At the HSE06 hybrid DFT level, a neutral O vacancy (next to 2 La and 2 Lu) in LaY2Lu3O9 in Cm (30-atom cell, from the pure elements) shows an E_f of 6.6 eV.
At the DFT (PBEsol) level, a neutral Te antisite on the Se site (site 3 of 3) in Mg₂Se₃Te₃Zn₄ in Cm (36-atom cell, chemical potentials of the pure elements) shows an E_f of 0.6 eV.